1. trigonal C2Ga2TaTi3 [P3m1]: r2SCAN real part of the dielectric function at 633 nm 5.6, imaginary part of the dielectric function at 633 nm 20
2. monoclinic S4Se3Y8 [C2/m]: r2SCAN real part of the dielectric function at 633 nm -7.2, imaginary part of the dielectric function at 633 nm 7.3
3. orthorhombic B6Ho2Ni3 [Cmmm]: r2SCAN real part of the dielectric function at 633 nm -5.2, imaginary part of the dielectric function at 633 nm 19
4. cubic NaSi17 [Fd-3m]: r2SCAN real part of the dielectric function at 633 nm 12, imaginary part of the dielectric function at 633 nm 0.77